DFT results

crystal	symmetry	theory	formation energy [eV atom⁻¹]
magnesium beryllium oxide (MgBeO2)	Pna21, no. 33	HSE	-2.7